First-principles data

Q: What does r2SCAN+rVV10 give for a shorted PbTiO3-based FeCAP (P4mm phase, (001) orientation) with Rh(001) electrodes (16 cation planes thick, ending in TiO2 below and PbO above, fcc Rh strained to fit the film, abrupt single-domain model, polarized away from the top interface, at the interface that the polarization points toward) (remark: not checked against measurements)?
A: The O(film)–Rh(electrode) contacts per unit interface area is 13.3 per nm², the shortest O(film)–Rh(electrode) distance is 2.11 angstrom, the mean interfacial bond length between film O and electrode Rh is 2.11 angstrom, the Ti(film)–Rh(electrode) contacts per unit interface area is 26.6 per nm², the shortest Ti(film)–Rh(electrode) distance is 2.72 angstrom and the mean interfacial bond length between film Ti and electrode Rh is 2.72 angstrom.